| Formula | Case | Theory | Remark | Result |
|---|---|---|---|---|
| β-Si₃N₄(0001) (6.0 NH₂/nm², 6.0 NH/nm²) | Si atom (in C8H11O2Si; bonded to 2 O and C, and to N of the surface) of the adsorbed product of the step N-H* + SiPh(OMe)3 → N-SiPh(OMe)2* + MeOH, areal coverage of 0.67 per square nanometer | r2SCAN ΔSCF on r2SCAN+rVV10 geometries | not checked against measurements; the product may have lower forms | core-level Si 2p3/2 binding-energy shift (relative to Si bonded to 3 O and C in gaseous SiPh(OMe)3) -1.44 eV; initial-state part of the Si 2p3/2 shift (relative to Si bonded to 3 O and C in gaseous SiPh(OMe)3) -0.43 eV; final-state (screening) part of the Si 2p3/2 shift (relative to Si bonded to 3 O and C in gaseous SiPh(OMe)3) -1.01 eV |
| 2×1-reconstructed Si(100) slab with both atoms of every dimer singly Cl-terminated | Si atom (in H2ISi; bonded to 2 H and I, and to Cl of the surface) of reacted SiH2I2 (split into ClH2ISi (with Cl from the slab, with no bond to the surface) and I (on Si)), areal coverage of 0.85 per square nanometer | HSE06 ΔSCF on r2SCAN+rVV10 geometries | not checked against measurements; other products may be lower | E_B(Si 2p3/2) − E_B(Si 2p3/2, Si bonded to 2 H and 2 I in SiH₂I₂ gas) -0.45 eV |
| a-HfO₂ (6.7 OH/nm²) | Si atom (bonded to 3 H and N) of intact adsorbed SiH3(NiPr2), areal coverage of 0.84 per square nanometer | HSE06 ΔSCF on r2SCAN+rVV10 geometries | not checked against measurements; one small patch, and a learned potential made the glass | Si 2p3/2 binding energy shift relative to Si bonded to 3 H and N in gas-phase SiH₃(NiPr₂) -0.72 eV |
| a-InGaZnO₄ (6.9 OH/nm²) | Si atom (in H3OSi; bonded to 2 H and O, and to O of the surface) of the adsorbed product of the step O-SiH3* + H2O → O-SiH2(OH)* + H2 (earlier: SiH3(NiPr2) binds at O-H and loses NiPr2 as HNiPr2), areal coverage of 0.86 per square nanometer | HSE06 ΔSCF on r2SCAN+rVV10 geometries | not checked against measurements; one small patch, and a learned potential made the glass; the surface is metastable, as it has a lower form; the product may have lower forms | Si 2p3/2 binding energy shift relative to Si bonded to 3 H and N in gas-phase SiH₃(NiPr₂) -0.13 eV |
| clean α-Al₂O₃(0001) | Si atom (bonded to 2 H and 2 I, and to O of the surface) of intact adsorbed SiH2I2, areal coverage of 0.73 per square nanometer | PBEsol ΔSCF on r2SCAN+rVV10 geometries | not checked against measurements; at best metastable, as a reacted form is lower | E_B(Si 2p3/2) − E_B(Si 2p3/2, Si bonded to 2 H and 2 I in SiH₂I₂ gas) -0.31 eV |
| pristine MgO (100) facet | Si atom (bonded to 3 Cl and Si) of intact adsorbed Si2Cl6, areal coverage of 0.71 per square nanometer | r2SCAN ΔSCF on r2SCAN+rVV10 geometries | not checked against measurements; a bond of the surface opens | ΔBE(Si 2p3/2) vs. Si bonded to 3 Cl and Si in Si₂Cl₆(g) -2.03 eV; initial-state contribution to the Si 2p3/2 core-level shift relative to Si bonded to 3 Cl and Si in gas-phase Si₂Cl₆ -1.09 eV; final-state contribution to the Si 2p3/2 core-level shift relative to Si bonded to 3 Cl and Si in gas-phase Si₂Cl₆ -0.94 eV |
| pristine GaN (101̄0) facet | Si atom (in C2H6ClSi; bonded to 2 C and Cl, and to N of the surface) of reacted SiMe3Cl (split into C2H6ClSi (on Ga and N) and CH3 (on Ga)), areal coverage of 1.01 per square nanometer | r2SCAN ΔSCF on r2SCAN+rVV10 geometries | not checked against measurements; other products may be lower | Si 2p3/2 core-level shift with respect to Si bound to 3 C and Cl in gaseous trimethylchlorosilane -0.17 eV; initial-state part of the Si 2p3/2 shift (relative to Si bonded to 3 C and Cl in gaseous SiMe3Cl) 1.30 eV; final-state (screening) part of the Si 2p3/2 shift (relative to Si bonded to 3 C and Cl in gaseous SiMe3Cl) -1.47 eV |
| adsorbate-free Ir(111) | Si atom (in SiH; bonded to H, and to 3 Ir of the surface) of the adsorbed product of the step SiH2Cl* → SiH2* + Cl* (earlier: SiH2Cl2 dissociates at its bond to Cl), areal coverage of 0.98 per square nanometer | PBEsol ΔSCF on r2SCAN+rVV10 geometries | not checked against measurements; one H had left the Si atom beforehand, which the equation doesn't show; the product may have lower forms | Si 2p3/2 core-level shift (CLS) referenced to Si with 2 H and 2 Cl neighbors in the free SiH₂Cl₂ molecule, with the adsorbate-free substrate's work function added -3.46 eV |
| adsorbate-free Rh(111) | Si atom (in CH3Cl2Si; bonded to C and 2 Cl, and to Rh of the surface) of reacted SiMeCl3 (split into CH3Cl2Si (on Rh) and Cl (on Rh)), areal coverage of 1.01 per square nanometer | r2SCAN ΔSCF on r2SCAN+rVV10 geometries | not checked against measurements; other products may be lower | core-level Si 2p3/2 binding-energy shift (relative to Si bonded to C and 3 Cl in gaseous SiMeCl3, after adding the adsorbate-free surface's work function) -3.13 eV; initial-state part of the Si 2p3/2 shift (relative to Si bonded to C and 3 Cl in gaseous SiMeCl3, after adding the adsorbate-free surface's work function) -0.37 eV; final-state (screening) part of the Si 2p3/2 shift (relative to Si bonded to C and 3 Cl in gaseous SiMeCl3, after adding the adsorbate-free surface's work function) -2.76 eV |
| clean (001)-oriented C54 TiSi₂ surface | Si atom (bonded to 3 Cl and Si, and to Si of the surface) of intact adsorbed Si2Cl6, areal coverage of 0.64 per square nanometer | RPBE ΔSCF on r2SCAN+rVV10 geometries | not checked against measurements; the thin slab distorts; the surface is metastable, as it has a lower form; partly dissociated, with a bond stretched by over 18%; at best metastable, as a reacted form is lower; a bond of the surface opens | ΔBE(Si 2p3/2) vs. Si bonded to 3 Cl and Si in Si₂Cl₆(g) after adding Φ of the adsorbate-free surface -4.05 eV |
| adsorbate-free Ru(0001) | Si atom (bonded to 2 F, and to 3 Ru of the surface) of intact adsorbed SiF2, areal coverage of 0.99 per square nanometer | r2SCAN ΔSCF on r2SCAN+rVV10 geometries | not checked against measurements | silicon 2p3/2 core-electron binding energy shift (ΔCEBE) from Si bonded to 2 F in gaseous SiF₂, after addition of the work function of the surface without adsorbate -4.78 eV; initial-state component of the Si 2p3/2 XPS chemical shift with respect to Si coordinated by 2 F in gaseous SiF₂, after addition of the adsorbate-free substrate's work function -0.26 eV; core-hole screening part of ΔE_B(Si 2p3/2) relative to Si coordinated by 2 F in SiF₂(g), with the adsorbate-free work function Φ added -4.52 eV |
| hydroxylated α-cristobalite SiO₂(101) (single silanols, 4.9 OH/nm²) | Si atom (in Cl4H2NSi2; bonded to 3 Cl and Si) of the adsorbed product of the step O-Si(SiCl3)Cl2* + NH3 → O-Si(SiCl3)Cl(NH2)* + HCl (earlier: Si2Cl6 binds at O-H and loses Cl as HCl; SiCl3 = trichlorosilyl), areal coverage of 0.61 per square nanometer | PBEsol ΔSCF on r2SCAN+rVV10 geometries | not checked against measurements; the product may have lower forms | ΔBE(Si 2p3/2) vs. Si bonded to 3 Cl and Si in Si₂Cl₆(g) -0.43 eV |